| crystal | symmetry | functional | result |
|---|---|---|---|
| Cd(C₄H₃O₂N₂)Cl·H₂O | P2₁/c, no. 14 | r2SCAN+rVV10 | crystallographic density Dx 2.68 g/cm³; signed distance to the hull of all other phases (positive above) 126 meV atom⁻¹; cohesive energy Ec 4.62 eV atom⁻¹ |
| ordered SrCd₀.₅Zn₁.₅ | Cm, no. 8 | r2SCAN | elastic shear modulus 16 GPa; Young modulus 42 GPa |